Computed values

K2NaInF6 (potassium sodium indium fluoride) [#87], in the Rb2NaInF6 lattice; revPBE0; theoretical bandgap energy 8.27 eV
As3Ga4N [#38]; mBEEF; mean atomic volume 19.8 Å3/atom
AlCu2InS3Se [#1]; HISS; bulk modulus K 74 GPa
Ag2SSe2Sn [#36]; TPSS (remark: doubtful: it includes the strain energy of another functional's geometry); formation enthalpy -0.18 eV per atom
KAu2P2 (potassium gold phosphide) [#139]; hybrid DFT (HSE06); density of electronic states g(E) within roughly 0.2 eV on either side of the Fermi level 0.202 states/eV per atom
Ba3TaNbO8 (barium tantalum niobium oxide) [#160]; DFT (r2SCAN) (remark: doubtful: the cell and its end members may not have kept one structure); energy relative to the composition-weighted average of Ba3Nb2O8 and Ba3Ta2O8 in their R-3m forms 0.014 meV/atom
rock-salt TiC [Fm-3m], +1% uniaxial strain along [110]; MEAM (force field); lowest zone-centre optic mode frequency (negative when imaginary) 687.5 cm^-1
CaSnS2 [P4/nmm]; DFT-PBEsol (remark: without LO-TO splitting); highest optical phonon frequency at Γ 256 cm^-1
BiP3 [R3]; QSGW; theoretical smallest direct gap 1.204 eV
MgHgCd2Te4 (magnesium mercury cadmium telluride) [#8]; hybrid DFT (HSE06); formation enthalpy -0.62 eV per atom
ReFeB2 (rhenium iron boride) [#38]; HSEsol (remark: doubtful; without LO-TO splitting); highest optical phonon frequency at Γ 759 cm^-1
Hg2S5Te2Zn5 [#160]; Stillinger-Weber (force field) (remark: without LO-TO splitting); highest optical phonon frequency at Γ 442 cm^-1
CLaN2O2Sc [#156]; SevenNet-l3i5 (machine-learned potential); stiffness matrix element C44 13.96 GPa; Poisson's ratio from the Hill-averaged bulk and shear moduli 0.428; longitudinal wave speed cL in a polycrystal 5.715 km/s; polycrystalline transverse sound velocity 2.024 km/s; Debye temperature from elastic constants 281.8 K
COTi2 [#164]; DFT-PBEsol; stiffness matrix element C33 378.9 GPa; stiffness matrix element C44 153.3 GPa; Poisson's ratio from the Hill-averaged bulk and shear moduli 0.271; longitudinal wave speed cL in a polycrystal 8.755 km/s; polycrystalline transverse sound velocity 4.910 km/s; Debye temperature from elastic constants 761.7 K
Ta3Rh5 [Cmmm], +1.6% biaxial strain in the (001) plane; DFT (r2SCAN); lowest zone-centre optic mode frequency (negative when imaginary) 101.2 cm^-1
CsZn4BiAs2 [P4/mmm], +2% uniaxial strain along [001]; PET-OMat-S (machine-learned potential) (remark: without LO-TO splitting); highest optical phonon frequency at Γ 202 cm^-1